First-principles data

Crystal & Symmetry & System & Method & Remark & Enthalpy of formation [eV per atom] \\
\hline
AlO₄W & P-3m1 & - & LDA & doubtful: it includes the strain energy of another functional's geometry & -2.37 \\
CoPdPt2Cu10 & Pm & - & PBEsol & - & 0.00 \\
Zr2Pd2AlSb & I-42d & - & r²SCAN & - & -0.86 \\
hafnium triselenide (HfSe₃) & P2₁/m & - & HSE06+D3(BJ) & - & -1.21 \\
In2BiO5 & C2/c & - & BEEF-vdW & doubtful: it includes the strain energy of another functional's geometry & -1.32 \\
GaIn₂Mg₅ & I4/mmm & - & PET-OMAD-S (machine-learned potential) & - & -0.10 \\
N₃Sr₃Ta & Cmcm & - & BLYP & doubtful: it includes the strain energy of another functional's geometry & -1.34 \\
Mo₂Se₆Ta & Cm & - & r²SCAN+D3(BJ) & - & -0.81 \\
N₆RuTi₃Zr₂ & C2/m & - & vdW-DF-C09 & doubtful: it includes the strain energy of another functional's geometry & -1.78 \\
GeNb₃Si₂Zr₃ & P-62m & - & PBEsol & - & -0.53 \\
CuSe₂Ti₆ & P-62m & - & HSE06 & - & -0.62 \\
AlCo₂Cu₂ & R-3m & - & PBEsol & - & 0.00 \\
Pb₂SeSn₂Te₃ & C2/m & - & BEEF-vdW & doubtful: it includes the strain energy of another functional's geometry & -0.38 \\
Ca₃LaNi₈ & R3m & - & PBEsol & - & -0.22 \\
Cr₃W₂ & C2/m & - & MACE-MPA-0 (machine-learned potential) & - & 0.10 \\
SSb₂Te₂ & R-3m & - & r²SCAN+rVV10 & - & -0.21 \\
As₇Ga₆NY₂ & Amm2 & - & r²SCAN & - & -0.49 \\
Hf₄N₅Ti & I4/m & - & MS-B86bl & doubtful: it includes the strain energy of another functional's geometry & -1.63 \\
AsNSr₂Zn & P2₁/m & - & HSE06 & - & -0.88 \\
CsCuRb₄Sb₂ & R-3m & - & PBEsol & - & -0.34 \\
CrSe₈V₃ & R-3m & ultrathin sheet, 1L & SCAN+rVV10 & doubtful: it includes the strain energy of another functional's geometry & -0.67 \\
Fe₄Si₂Zr & P4₂/mnm & - & r²SCAN & doubtful & -0.39 \\
In3La2YGa3 & Amm2 & - & SCAN & doubtful: it includes the strain energy of another functional's geometry & -0.68 \\
SSe₃SnV & Pm & ultrathin sheet, 1L & SevenNet-l3i5 (machine-learned potential) & doubtful: it includes the strain energy of another functional's geometry & -0.48 \\